Calculated properties

Within SOGGA, CsSnF2Br (No. 8) (remark: without LO-TO splitting) is found to have a maximum zone-center phonon frequency (no LO-TO splitting) of 379 cm-1.